First-principles data

Calculations on an O atom (bonded to 2 Ga and 1 Zn; 2.58 Å from the defect) at an O vacancy holding one H (charge -1; as H on metal; the missing O was bonded to 2 Ga and 1 Zn; nearest metals Ga at 1.6 Å, Zn at 1.7 Å, Ga at 2.1 Å, Ga at 3.1 Å and Zn at 3.5 Å) in amorphous InGaZnO4 generated with a cooling rate of 3 K/ps with DFT-r2SCAN (remark: such values missed their lab check; a learned potential made the glass; it may ionize in a larger cell; metals trap two of the electrons, and in HSE06 such forms are almost never as stable as charge +1) yield an electric quadrupole coupling constant C_Q of the O-17 nucleus of 4.65 MHz and an EFG asymmetry parameter η of 0.51.

With LAK on r2SCAN geometries, we obtain for an O atom (bonded to 4 Zn; 3.39 Å from the defect) at an O vacancy (charge +2; the missing O was bonded to 2 In and 1 Zn; nearest metals In at 2.3 Å, Zn at 2.3 Å, In at 2.7 Å, Zn at 2.8 Å and Zn at 2.9 Å) in a-InZnO (In:Zn = 1:3) (remark: such values missed their lab check; a learned potential made the glass; the sign means little, as η is near 1) an electric quadrupole coupling constant C_Q of the O-17 nucleus of -2.09 MHz.

With HSE06 on r2SCAN geometries, we obtain for an O atom (bonded to 2 Ga and 2 Zn; 2.40 Å from the defect) at an O vacancy holding one H (charge +1; as H on metal; the missing O was bonded to 3 Ga; nearest metals Ga at 1.8 Å, Ga at 2.0 Å, Ga at 2.2 Å, Ga at 3.1 Å and Zn at 3.1 Å) in In-Ga-Zn oxide (amorphous, 1:4:1 metal atomic ratio) (remark: such values missed their lab check; a learned potential made the glass) an electric quadrupole coupling constant C_Q of the O-17 nucleus of 3.99 MHz.

Calculations on an O atom (bonded to 2 In, 1 Ga and 1 Zn; 3.89 Å from the defect) at interstitial H (charge +1; as a hydroxyl; nearest metals Zn at 2.5 Å, Zn at 2.6 Å, In at 2.7 Å, In at 3.0 Å and Zn at 3.3 Å) in amorphous In-Ga-Zn oxide (In:Ga:Zn = 5:1:6) with HSE06 on r2SCAN geometries (remark: such values missed their lab check; a learned potential made the glass; the sign means little, as η is near 1) yield an electric quadrupole coupling constant C_Q of the O-17 nucleus of -3.03 MHz.